Calculated properties

a shorted capacitor of wurtzite Al0.86B0.14N (0001) between N-ended MoN(0001) electrodes (8 cation planes thick, ordered alloy with zigzag chains of the rarer cation, NiAs-type MoN strained to fit the film, abrupt single-domain model) was studied in LDA on r2SCAN+rVV10 geometries (remark: the same calculation in r2SCAN+rVV10 missed its lab check; the electrode is strained by up to 6.4%; an electrode reconstructed; sensitive to spin; includes any change in the interface's bonding), where its switching-induced shift of the electron injection barrier (P away from minus toward the electrode) equals 1.37 eV.
a Pca2_1 Hf0.5Zr0.5O2(111) ferroelectric capacitor with Pt(111) electrodes under short-circuit boundary conditions (6 cation planes thick, ordered alloy, fcc Pt strained to fit the film, abrupt single-domain model, polarization counted from cubic fluorite, with 1 O removed for each outermost cation at its top interface, at the top electrode) was studied in PBEsol with a finer k-mesh on r2SCAN+rVV10 geometries (remark: the same calculation in r2SCAN+rVV10 missed its lab check; an electrode reconstructed; includes any change in the interface's bonding), where its switching-induced shift of the electron injection barrier (P away from minus toward the electrode) equals 0.39 eV.
polar o-phase (Pca21) HfO2(001) with CoAl(110) top and bottom contacts shorted together (8 cation layers thick, CsCl-type CoAl strained to match the film, abrupt interfaces, single domain, polarization referenced to cubic fluorite) was studied in PBEsol on r2SCAN+rVV10 geometries (remark: the same calculation in r2SCAN+rVV10 missed its lab check; the electrode is strained by up to 7.3%; includes any change in the interface's bonding), where its switching-induced shift of the electron injection barrier (P away from minus toward the electrode) equals -1.15 eV.
Within r2SCAN+rVV10, a shorted capacitor of polar (Pca21) Hf0.5Zr0.5O2 (001) between Mo(001) electrodes (8 cation planes thick, ordered alloy, bcc Mo strained to fit the film, abrupt single-domain model, polarization counted from cubic fluorite) (remark: this method missed its lab check; the electrode is strained by up to 5.6%; includes any change in the interface's bonding) is found to have a switching-induced shift of the electron injection barrier (P away from minus toward the electrode) of -0.42 eV and a λ_eff of the electrode/film interface of -0.031 Å.
a short-circuited TiN(111)/Hf0.5Zr0.5O2(001)/TiN(111) capacitor with a polar Pca2_1 film and Ti-terminated electrodes (8 cation planes thick, ordered alloy, rock-salt TiN strained to fit the film, abrupt single-domain model, polarization counted from cubic fluorite, with Y in place of all the outermost cations and 1/2 O removed for each outermost cation at its top interface, at the bottom electrode) was studied in PBEsol on r2SCAN+rVV10 geometries (remark: the same calculation in r2SCAN+rVV10 missed its lab check; includes any change in the interface's bonding), where its switching-induced shift of the electron injection barrier (P away from minus toward the electrode) equals 0.39 eV.
a shorted capacitor of polar (Pca21) Hf0.5Zr0.5O2 (001) on Ti-ended TiN(111) and under Nb-ended NbN(111) (8 cation planes thick, ordered alloy, rock-salt TiN and rock-salt NbN strained to fit the film, abrupt single-domain model, polarization counted from cubic fluorite, at the top electrode) was studied in PBEsol on r2SCAN+rVV10 geometries (remark: the same calculation in r2SCAN+rVV10 missed its lab check; an electrode reconstructed; a band edge may be pinned at the Fermi level; electrons in the film probably pin an interface's barrier; includes any change in the interface's bonding), where its switching-induced shift of the electron injection barrier (P away from minus toward the electrode) equals 0.53 eV.
Within LDA on r2SCAN+rVV10 geometries, (001)-oriented polar orthorhombic HfO2 (space group Pca2_1) between short-circuited (111)-oriented palladium electrodes (thickness 8 cation planes, fcc-Pd strained in plane to the ferroelectric, atomically sharp interfaces, monodomain, polarization with respect to the cubic fluorite phase) (remark: the same calculation in r2SCAN+rVV10 missed its lab check; the electrode is strained by up to 5.3%; an electrode reconstructed; includes any change in the interface's bonding) is found to have a switching-induced shift of the electron injection barrier (P away from minus toward the electrode) of -0.70 eV.
a shorted capacitor of polar (Pca21) Hf0.5Zr0.5O2 (001) between Ta-ended TaN(111) electrodes (8 cation planes thick, ordered alloy, rock-salt TaN strained to fit the film, abrupt single-domain model, polarization counted from cubic fluorite, with 1 O added for each outermost cation at its top interface, at the top electrode) was studied in LDA on r2SCAN+rVV10 geometries (remark: the same calculation in r2SCAN+rVV10 missed its lab check; an electrode reconstructed; includes any change in the interface's bonding), where its switching-induced shift of the electron injection barrier (P away from minus toward the electrode) equals 0.08 eV.